Crystal, Symmetry, System, Method, Result
PbGeSi14, No. 111, -0.8% uniaxial strain along [001], DFT-PBE, "strain energy 0.466 meV/atom; uniaxial stress (+ tensile, − compressive) -0.846 GPa"
rock-salt LaSb, -, -2% biaxial strain in the (001) plane, PET-OMat-S (machine-learned potential), strain energy 12.39 meV/atom; average in-plane stress (σxx + σyy)/2 (tensile > 0) -3.006 GPa
Ge3Si, R-3m, +1.5% biaxial strain in the (0001) plane, PET-MAD-S 1.6 (machine-learned potential), strain energy 4.688 meV/atom; average in-plane stress (σxx + σyy)/2 (tensile > 0) 2.205 GPa
β-Y2Si2O7, No. 12, -0.5% uniaxial strain along [001], MACE-MPA-0 (machine-learned potential), "strain energy 0.117 meV/atom; uniaxial stress (+ tensile, − compressive) -0.562 GPa"
hafnium titanium oxide (HfTi3O8), No. 3, +1% uniaxial strain along [001], GFN1-xTB (tight binding), "strain energy 0.602 meV/atom; uniaxial stress (+ tensile, − compressive) 1.942 GPa"
Ti4AlN3 MAX phase, -, +2.4% uniaxial strain along [11-20], PET-MAD-S 1.6 (machine-learned potential), "strain energy 6.107 meV/atom; uniaxial stress (+ tensile, − compressive) 7.211 GPa"
TaSiC2, No. 156, +4.5% biaxial strain in the (0001) plane, MACE-MPA-0 (machine-learned potential), strain energy 26.97 meV/atom; average in-plane stress (σxx + σyy)/2 (tensile > 0) 7.073 GPa
indium gallium aluminum phosphide (In2GaAlP4), No. 115, +1% biaxial strain in the (001) plane, GFN1-xTB (tight binding), strain energy 1.313 meV/atom; average in-plane stress (σxx + σyy)/2 (tensile > 0) 0.871 GPa
GeSi2C2Sn, No. 156, +3.6% biaxial strain in the (0001) plane, PET-MAD-S 1.6 (machine-learned potential), strain energy 27.25 meV/atom; average in-plane stress (σxx + σyy)/2 (tensile > 0) 7.473 GPa
MoN, P63/mmc, "+1.6% biaxial strain in the (0001) plane, other dimensions held", SevenNet-l3i5 (machine-learned potential), strain energy 12.44 meV/atom; average in-plane stress (σxx + σyy)/2 (tensile > 0) 11.72 GPa
In5P4Sb, R3m, -1% biaxial strain in the (0001) plane, PET-OMat-S (machine-learned potential), strain energy 1.889 meV/atom; average in-plane stress (σxx + σyy)/2 (tensile > 0) -1.085 GPa
forsterite (Mg2SiO4), -, +0.75% uniaxial strain along [100], PET-MAD-S 1.6 (machine-learned potential), "strain energy 0.308 meV/atom; uniaxial stress (+ tensile, − compressive) 1.265 GPa"